DFT results

formula & space group & theory & result \\
\hline
ordered Si$_{0.875}$Ge$_{0.125}$ & I$\bar{4}$2m, #121 & PBEsol & elastic Debye temperature 567.4 K \\
CaO$_2$Sn & Pmmn, #59 & WC & electron effective mass 0.43 electron masses \\
Zn8SnGe3O16 & Cm & PBEsol & volume 10.8 Å³ per atom \\
ordered Mg$_{0.25}$Hg$_{0.25}$Zn$_{0.5}$Te$_{0.5}$Se$_{0.5}$ & C2, #5 & r2SCAN+D4 & hole mass (harmonic mean over directions) 0.300 m_e \\